Computed values

crystal  symmetry  system  functional  remark  result
cubic SbO₂  Fm3̄m  -  PBE+D3  -  DOS within ~0.2 eV of E_F 0.507 states/eV per atom; Fermi velocity averaged over the Fermi surface 3.600 10⁵ m/s; relative energy E_rel (reference: C2/c structure) 382.4 meV atom⁻¹
cubic BiSn  Fm3̄m  uniaxially strained by +2% along [110]  PBE  doubtful: the k-mesh, or the interpolation on it, may be too coarse  DOS within ~0.2 eV of E_F 0.632 states/eV per atom; Fermi velocity averaged over the Fermi surface 12.34 10⁵ m/s
orthorhombic CoFePtNi  Pmmm  -  LDA  -  DOS within ~0.2 eV of E_F 0.813 states/eV per atom; Fermi velocity averaged over the Fermi surface 3.294 10⁵ m/s; spin polarisation near the Fermi level -23.20 %; largest local magnetic moment (spin contribution) 2.671 Bohr magnetons
tetragonal CaCoNiP₂  I4̄m2  uniaxially strained by +1.2% along [001]  PBEsol  -  DOS within ~0.2 eV of E_F 0.713 states/eV per atom; spin polarisation near the Fermi level -30.34 %; largest local magnetic moment (spin contribution) 0.545 Bohr magnetons; energy difference ΔE with respect to the unstrained lattice 0.940 meV atom⁻¹; applied uniaxial stress (σ > 0 for tension) 1.932 GPa
orthorhombic TiPdSi₄  Amm2  -  r2SCAN  -  DOS within ~0.2 eV of E_F 0.553 states/eV per atom
B4N3As  Cm  on the lattice of B4N3P  PBE  -  DOS within ~0.2 eV of E_F 0.025 states/eV per atom
alpha-ZrSi  Pnma  -  PBEsol  -  DOS within ~0.2 eV of E_F 0.257 states/eV per atom; VRH shear modulus G 99.66 GPa; Young's modulus E in the Hill approximation 245.4 GPa; isotropic Poisson ratio (VRH) 0.231; polycrystalline longitudinal sound velocity 7.056 km/s; v_t (polycrystal) 4.173 km/s
orthorhombic TiWO₅  Amm2  +2.4% (001) biaxial strain, out-of-plane dimension fixed  PBE  doubtful  DOS within ~0.2 eV of E_F 0.077 states/eV per atom
orthorhombic YReFe₂Si₂  Cmmm  lattice fixed to that of YReRu₂Si₂  WC  -  DOS within ~0.2 eV of E_F 1.001 states/eV per atom; spin polarisation near the Fermi level -24.79 %; largest local magnetic moment (spin contribution) 1.974 Bohr magnetons
hexagonal diamond Sn  P63/mmc  -2% biaxial strain in the (11-20) plane  PBEsol  -  DOS within ~0.2 eV of E_F 0.056 states/eV per atom; energy difference ΔE with respect to the unstrained lattice 7.511 meV atom⁻¹; mean biaxial stress (tension positive) -1.736 GPa
hexagonal PbGe  P6₃mc  lattice fixed to that of SnGe  LDA  -  DOS within ~0.2 eV of E_F 0.137 states/eV per atom
orthorhombic Na₆CS  Pmmm  -  PBEsol  -  DOS within ~0.2 eV of E_F 0.304 states/eV per atom